Calculated properties

- La2Ni3Ge [No. 187], (11-20) facet, slab thickness = 8.2 Å: HSE density of states within about 0.2 eV of the Fermi level 0.620 states/eV per atom
- RuCo3 [No. 164], (10-10) facet, slab thickness = 8.9 Å: HSE density of states within about 0.2 eV of the Fermi level 0.378 states/eV per atom, spin polarisation near the Fermi level -3.59 %, largest spin moment on one atom 2.144 μB
- ZrPd2Al5, (100) film, about 10 Å thick (on the ordered crystal's own axes): r²SCAN density of states within about 0.2 eV of the Fermi level 0.343 states/eV per atom
- CoNi2 [No. 71], (001) facet, slab thickness = 11.0 Å: GGA-PBEsol density of states within about 0.2 eV of the Fermi level 1.126 states/eV per atom, spin polarisation near the Fermi level -67.79 %, largest spin moment on one atom 1.770 μB
- Co3Pt4Ni [No. 139], (100) facet, slab thickness = 7.5 Å: GGA-PBEsol density of states within about 0.2 eV of the Fermi level 1.442 states/eV per atom, spin polarisation near the Fermi level -59.05 %, largest spin moment on one atom 2.057 μB
- Ca3AgIn2 [No. 123], (110) facet, slab thickness = 10.5 Å: rev-vdW-DF2 (remark: doubtful) density of states within about 0.2 eV of the Fermi level 0.510 states/eV per atom
- HfNbAu [No. 129], (100) facet, slab thickness = 5.1 Å: GGA-PBEsol density of states within about 0.2 eV of the Fermi level 1.024 states/eV per atom
- Hf3Co2NiSi3 [No. 156]: HSE density of states within about 0.2 eV of the Fermi level 0.171 states/eV per atom
- LaRh2CoGa4 [R-3m], (11-20) surface, 10.4 Å film: HSE density of states within about 0.2 eV of the Fermi level 0.416 states/eV per atom
- MnPt2Cu6 [No. 12], (100) facet, slab thickness = 10.5 Å: GGA-PBEsol (remark: not the ground state) density of states within about 0.2 eV of the Fermi level 0.466 states/eV per atom, spin polarisation near the Fermi level -6.15 %, largest spin moment on one atom 3.472 μB
- LaYRuCu, (110)-oriented film, around 7 Å in thickness: HSE density of states within about 0.2 eV of the Fermi level 0.628 states/eV per atom
- Sc4RuCo [No. 97], (100) facet, slab thickness = 15.6 Å: r²SCAN density of states within about 0.2 eV of the Fermi level 0.816 states/eV per atom
- Ti5Pd [Cmmm], (100) surface, 8.7 Å film: r²SCAN+SOC density of states within about 0.2 eV of the Fermi level 1.399 states/eV per atom
- In4SnTe5 [No. 139], (100) facet, slab thickness = 8.8 Å: HSE density of states within about 0.2 eV of the Fermi level 0.336 states/eV per atom
- Sr2CaIr [No. 62], (010) facet, slab thickness = 14.5 Å: GGA-PBEsol density of states within about 0.2 eV of the Fermi level 0.425 states/eV per atom
- PdNiIn3 [No. 164], (10-10) facet, slab thickness = 15.4 Å: GGA-PBEsol density of states within about 0.2 eV of the Fermi level 0.408 states/eV per atom